1. reaction CF3C(O)2CHC(CF3)O* → hfac* + O* on Ru(0001), hfac: hexafluoroacetylacetonate: rev-vdW-DF2 (remark: not checked against measurements) energy change of the surface reaction, each species adsorbed on its own -1.22 eV
2. bare Mo(110) surface, reaction triazole → C2H2N3* + H* (by C-H scission; triazole = 1,2,4-triazole), supercell area of 1.12 nm²: rev-vdW-DF2//r2SCAN+rVV10 (remark: not checked against measurements) E(adsorbed products) − E(separated reactants), with the surface annealed -2.79 eV